First-principles data

gas-phase reaction SbCl2(OH) → SbCl2 + OH by PBE0-D3(BJ) -> reactant Sb-O distance to the leaving group 1.932 Å, cumulative Wiberg-Mayer bond order of the leaving ligand to the remaining fragment 0.81, relaxed bond stiffness (inverse compliance) of the bond being cleaved 348 N/m, net Bader charge on the leaving group in the reactant -0.60 e, unrelaxed electronic dissociation energy 355 kJ/mol